Calculated properties

According to PET-MAD-S 1.6 (machine-learned potential), Ag₅F₄Br (space group I4/m) has a cell volume per atom of 16.4 A^3/atom.
According to r2SCAN+D3(BJ)-ATM, orthorhombic perovskite LaScO₃ has an εs of 29.2. In the lab, LaScO3 (Pnma) shows a static permittivity of 30 (298 K).
At the DD-RSH-CAM level, LuHAt2 (space group P63/mmc) shows a theoretical direct gap Eg,dir of 3.849 eV.
At the HSE12s level, BaAu3Si (space group R3m) (remark: without LO-TO splitting) shows a top zone-centre optical mode of 300 cm^-1.